DFT results

crystal; symmetry; case; functional; remark; result
Ga6AlN2As5; Cm; -3.6% uniaxial strain along [010], other dimensions held; GGA-PBEsol; -; "energy relative to the unstrained structure 12.73 meV atom⁻¹; axial stress under uniaxial loading (tensile positive) -6.184 GPa"
Ni5In3; Cmmm; +1.6% biaxial strain in the (010) plane; HSE06; -; "energy relative to the unstrained structure 3.348 meV atom⁻¹; ⟨σ_∥⟩ (tension positive) 2.389 GPa"
CaMn2Sb2; P-3m1; +2% biaxial strain in the (0001) plane; PET-OMat-S (machine-learned potential); "not the ground state; doubtful: it relaxed to a cell whose proportions differ from the given one's by over 8%"; "energy relative to the unstrained structure 4.397 meV atom⁻¹; ⟨σ_∥⟩ (tension positive) 1.364 GPa"
Cr3Si-type Mo₃Si; -; -3% uniaxial strain along [001]; PET-OMAD-S (machine-learned potential); -; "energy relative to the unstrained structure 18.92 meV atom⁻¹; axial stress under uniaxial loading (tensile positive) -14.62 GPa"
h-TiAl₂; -; +4.5% shear strain between [001] and [010]; MACE-MPA-0 (machine-learned potential); -; "energy relative to the unstrained structure 9.926 meV atom⁻¹; shearing stress (τ) 4.491 GPa"
ZnAl₂SnN₄; Pm, #6; +1% biaxial strain in the (001) plane; r²SCAN; -; "energy relative to the unstrained structure 2.500 meV atom⁻¹; ⟨σ_∥⟩ (tension positive) 3.539 GPa"
YZr₄O₁₀; I4/m, #87; +1.5% shear strain between [110] and [001]; PET-OMat-S (machine-learned potential); -; "energy relative to the unstrained structure 0.426 meV atom⁻¹; shearing stress (τ) 0.785 GPa"
Sn₄GeTe₅; I4/mmm, #139; +3% uniaxial strain along [001]; GGA-PBEsol; -; "energy relative to the unstrained structure 9.982 meV atom⁻¹; axial stress under uniaxial loading (tensile positive) 3.371 GPa"
La3Cu3Bi4; I-43d; -1% uniaxial strain along [110]; PET-OMAD-S (machine-learned potential); -; "energy relative to the unstrained structure 0.706 meV atom⁻¹; axial stress under uniaxial loading (tensile positive) -0.912 GPa"
ScBiO3; Cc; +0.75% uniaxial strain along [001]; MACE-MPA-0+D3(BJ) (machine-learned potential); -; "energy relative to the unstrained structure 0.408 meV atom⁻¹; axial stress under uniaxial loading (tensile positive) 1.269 GPa"
Sn₅S₂SeTe₂; R3̄m, #166; +1.6% biaxial strain in the (0001) plane; GGA-PBEsol; -; "energy relative to the unstrained structure 3.207 meV atom⁻¹; ⟨σ_∥⟩ (tension positive) 1.195 GPa"
C12H16Cl2AuN4O2; P-1; +1.6% biaxial strain in the (001) plane, other dimensions held; r2SCAN+D3(BJ); -; "energy relative to the unstrained structure 0.426 meV atom⁻¹; ⟨σ_∥⟩ (tension positive) 0.386 GPa"